Calculated properties

[G0W0@r2SCAN (with r2SCAN's spin-orbit coupling added)] strontium zinc oxide (Pnma, #62): calculated offset of the smallest direct gap above the band gap in G0W0 with SOC = 0.00 eV
[G0W0@r2SCAN (with r2SCAN's spin-orbit coupling added)] TeO3 (R-3c): calculated offset of the smallest direct gap above the band gap in G0W0 with SOC = 0.02 eV
[G0W0@r2SCAN (with r2SCAN's spin-orbit coupling added)] TlLa2NbMo2O12 (P-1, #2): calculated offset of the smallest direct gap above the band gap in G0W0 with SOC = 0.10 eV
[G0W0@r2SCAN (with r2SCAN's spin-orbit coupling added)] Zr3GeO8 (I-42m): calculated offset of the smallest direct gap above the band gap in G0W0 with SOC = 0.20 eV
[G0W0@r2SCAN (with r2SCAN's spin-orbit coupling added)] berndtite (tin(IV) sulfide) (P-3m1, #164): calculated offset of the smallest direct gap above the band gap in G0W0 with SOC = 0.40 eV